Computed values

- bare α-Al₂O₃ (0001) substrate, surface Al atom (bonded to 3 O, and to C of the adsorbate; 0.6 Å above the adsorbate-free surface's top heavy atom; one of 2 alike) beside reacted AlMe3 (split into CH3Al (on O) and 2 × CH3 (on Al)), coverage 0.73 per nm²: PBEsol ΔSCF on r2SCAN+rVV10 geometries (remark: its lab check passed, but had no case like this; other products may be lower) Al 2p3/2 core-level shift with respect to the substrate line -0.96 eV